Within DFT-r2SCAN, glassy 60ZnO-20SiO2-20WO3 (mol%) (remark: a learned potential made the glass) is found to have a static k value of 10.9. amorphous La74Sc26 oxide was studied in r2SCAN with HSE06's shift (remark: a learned potential made the glass), where its calculated Tauc gap equals 5.05 eV and its index of refraction at 633 nm equals 2.088. amorphous Si70Mg30 oxynitride with 30% N was studied in r2SCAN+rVV10 (remark: a learned potential made the glass), where its density ρ equals 2.769 g/cc, its Young's modulus E equals 124 GPa, its mean cationic coordination number ⟨CN⟩ equals 4.24, its mean bond length equals 1.808 Å and its ΔE_form equals -2.36 eV/atom. Within r2SCAN+D3, glassy Si20Ge10S70 (remark: a learned potential made the glass) is found to have a calculated band gap excluding tail states of 2.86 eV. melt-quenched amorphous Fe58Co30B12 was studied in DFT-r2SCAN (remark: a learned potential made the glass), where its density ρ equals 7.807 g/cc, its mean coordination number equals 12.4, its mean bond length equals 2.502 Å and its ΔE_form equals 0.0452 eV/atom. Within DFT-r2SCAN, amorphous Ge25Sb15Se60 (remark: a learned potential made the glass) is found to have a static k value of 14.7. Within DFT-r2SCAN, glassy 66SiO2-24GeO2-10CaO (mol%) (remark: a learned potential made the glass) is found to have a static k value of 5.01. Within r2SCAN with HSE06's shift, glassy 57.1TiO2-14.3Ta2O5-28.6ZrO2 (mol%) (remark: a learned potential made the glass) is found to have a calculated Tauc gap of 4.23 eV and an index of refraction at 633 nm of 2.262.